Simulation summary

Sb₄Se₃SI₄ (space group Pm, monoclinic)
functional: HSE06@PBE
theoretical band gap: 1.9 eV